First-principles data

Formula  Symmetry  System  Functional  Remark  Result
(100)-oriented MnCs4Cl6 surface  P4/mnc  alternative termination  r2SCAN+U+rVV10  perhaps lowered by a distortion  E_surf 0.20 J m-2
Zn4TiO5  Cmc21  -  r2SCAN+U  -  magnetization M 0.00 μB per atom
AlCuYP  R3m  -  r2SCAN+rVV10  -  formation energy per atom -0.79 eV atom⁻¹
TaAg2SbO6  R3  -  r2SCAN+rVV10  -  calculated Eg^dir 1.51 eV
Ni2Pd6B  Pmmm  -  PBEsol  -  mass density 10.89 g/cc; decomposition energy (negative if stable) 60 meV atom⁻¹; total DOS at the Fermi energy 1.01 per eV per atom
ScAl2N3  Amm2  -  r2SCAN  -  mass density 3.61 g/cc; decomposition energy (negative if stable) 45 meV atom⁻¹; cohesive energy 6.03 eV atom⁻¹
Cs2SiSb2  Ibam  -  r2SCAN  -  volume 43.6 Å³/atom
Bi4Sn3Ba3  C2/m  -  r2SCAN  -  calculated electronic band gap 0.00 eV
NdZr3Ta2  C2/m  -  r2SCAN  4f moments left out  magnetization M 0.00 μB per atom
SrNbVO6  C2  -  r2SCAN  -  calculated electronic band gap 3.34 eV
GaV2O4  I-4m2  -  HSE06  -  calculated electronic band gap 0.78 eV
FeLiSiO4  C222_1  -  r2SCAN  -  largest atomic magnetic moment 3.75 μ_B; magnetization 0.00 T; min(E_non-FM) − EFM -7 meV per magnetic atom
Ru2HfTe6  Pmn2_1  -  r2SCAN+rVV10  -  formation energy per atom -0.56 eV atom⁻¹
(10-10)-oriented Al2Cr3Ti surface  P-3m1  -  r2SCAN  -  E_surf 1.99 J m-2
HfSbPS6  P2_1  -  r2SCAN+rVV10  -  formation energy per atom -0.79 eV atom⁻¹
Nb4Si  C2/m  -  r2SCAN  -  volume 17.2 Å³/atom